Computed values

Within r²SCAN, B3BiSc4 [Cm] is found to have a D_calc of 5.12 g/cm³, an energy relative to competing phases of 142 meV per atom, a cohesive energy E_c of 5.23 eV atom⁻¹ and an electronic DOS g(E_F) of 0.51 per eV per atom.
Within r²SCAN+U, Fe21O40Ti9 [P1] is found to have a shear modulus of elasticity of 58 GPa and an E of 156 GPa.
KCN [C2/m] was studied in r²SCAN, where its net spin moment equals 0.00 Bohr magnetons per atom.
Within r²SCAN, B2O7Ti2 [C2/m] is found to have a shear modulus of elasticity of 122 GPa and an E of 313 GPa.